Computed values

With r2SCAN, we obtain for a Ga atom (bonded to 4 O; 3.51 Å from the defect) at an O vacancy (charge 0; the missing O was bonded to 2 In and 1 Zn; nearest metals In at 1.8 Å, In at 1.9 Å, Zn at 2.0 Å, Ga at 3.0 Å and Zn at 3.4 Å) in amorphous InGaZnO<sub>4</sub> generated with a cooling rate of 3 K/ps (remark: such values missed their lab check; a learned potential made the glass) a NQCC C_Q for Ga-71 of -23.8 MHz and a η (EFG) of 0.24.